First-principles data

formula, symmetry, case, theory, remark, smallest-magnitude principal value of the ²⁹Si hyperfine tensor [MHz], intermediate-magnitude principal value of the ²⁹Si hyperfine tensor [MHz], ²⁹Si principal hyperfine coupling constant of largest magnitude [MHz]
diamond cubic Si, Fd-3m, "Sb on Si's site next to Te on Si's site, charge 0, spin 1/2, about C3v symmetry, nucleus: Si with 4 Si at 2.35 to 2.36 Å, 5.72 Å from the atom with the most spin, mean of 6 alike", HSE06, the cell is far too small for this state; the isotropic part lacks core polarization, -21.2, -21.2, -22.2
4H-SiC, P6_3mc, "Au at an interstitial site, 4H polytype, charge +2, spin 1/2, about Cs symmetry, nucleus: Si with 4 C at 1.83 to 1.90 Å, 1.83 Å from the atom with the most spin", HSE06, the isotropic part lacks core polarization, 21.5, 21.6, 22.3
zincblende Si0.5Ge0.5, -, "P incorporated on the Si sublattice next to P incorporated on the Ge sublattice, an ordered alloy, charge +1, spin 1/2, about C3v symmetry, nucleus: Si with 4 Ge at 2.40 Å, 7.95 Å from the atom with the most spin, mean of 3 alike", HSE06, the isotropic part lacks core polarization, -16.7, -17.1, -21.0